Calculated properties

Crystal; Space group; Theory; Theoretical VBM–CBM gap [eV]
BaAlH5; Pna21; evGW0; 5.0